DFT results

LAK on r2SCAN geometries run on amorphous InGaZnO4 of low density (4.75 g/cm³), Ga atom (bonded to 4 O at 1.81 to 1.91 Å) (the 2nd highest in coupling of 3 such), defect-free, quenched sample 6 (remark: such values missed their lab check; a learned potential made the glass; the sign means little, as η is near 1) finished: C_Q(⁷¹Ga) = 14.6 MHz